DFT results

1. O vacancy with one H inside, in amorphous GaZnO (cation ratio Ga:Zn = 1:5): HSE06 (remark: a learned potential made the glass; not checked against measurements; the RPA puts such levels lower in energy; some of its traps are shallow in r2SCAN, and may ionise in a larger cell) standard deviation among sites of the thermodynamic charge transition level (+1/-1) 0.21 eV, site-to-site variation (standard deviation) of the +1/-1 level, after any energetically favourable hop at each charge 0.21 eV
2. gas-phase dissociative electron attachment e⁻ + SiH2(NsBu2) → SiH2⁻ + NsBu2: B2GP-PLYP-D3(BJ)//ωB97X-D3(BJ) (remark: not checked against measurements) thermochemical threshold at 0 K 1.94 eV
3. fluorinated wurtzite ZnO(10-10), with 11.9 F per nm², O atom (in ClMoO2; bonded to Mo, and to Zn of the surface) of reacted MoO2Cl2 (split into ClMoO2 (on F, O and Zn) and Cl (on Zn)), adsorbed at an areal density of 0.75/nm²: r2SCAN on r2SCAN+rVV10 geometries (remark: the surface is metastable, as it has a lower form; other products may be lower; less sure, as electrons probably drifted into a level that the hole pulls down) QTAIM charge of O in the presence of the core hole, including the hole's charge -0.62 e, change in adsorbate Bader electron population from the ground state to the core-hole state (overestimates electron transfer) 0.38
4. H interstitial in low-density amorphous InGaZnO4 (5.24 g/cm³), model 7 (168 atoms/cell): HSE06 (relaxed in HSE06) + transition-state theory with r2SCAN prefactors (remark: a learned potential made the glass; the activation energy is too high, to judge by measurements) activation energy for defect diffusion (charge +1, 100–400 °C) 1.12 eV, base-10 logarithm of the diffusivity prefactor D_0 in cm²/s in the +1 charge state, 100–400 °C -2.0
5. the gas-phase dissociative ionization e⁻ + B(OH)3 → B(OH)2⁺ + OH + 2 e⁻: B2GP-PLYP-D3(BJ)//ωB97X-D3(BJ) (remark: not checked against measurements) thermochemical threshold at 0 K 12.98 eV
6. cubic ruthenium monoaluminide (RuAl) [No. 221], tensile axis ∥ [110], all other σ_ij = 0: r²SCAN (remark: run without spin, though a magnetic state lies lower at the highest stress; past the first instability in r2SCAN) elastic strain energy per atom under a tensile strain of 32.5% 721.6 meV per atom
7. gaseous Hf(CH3O)2(NH2)Cp: ωB97X-D3(BJ) molecular dipole moment 0.90 D
8. gas-phase reaction MoF4 + H2 → MoHF3 + HF: transition-state theory on CCSD(T)//PBE0-D3(BJ) (remark: not checked against measurements; oxidative addition wasn't searched) log10 of the pseudo-first-order rate constant in s⁻¹ at 100 Pa of co-reactant and 200 °C -9.5, log10 of the pseudo-first-order rate constant in s⁻¹ at 100 Pa of co-reactant and 300 °C -7.1, log10 of the pseudo-first-order rate constant in s⁻¹ at 100 Pa of co-reactant and 400 °C -5.3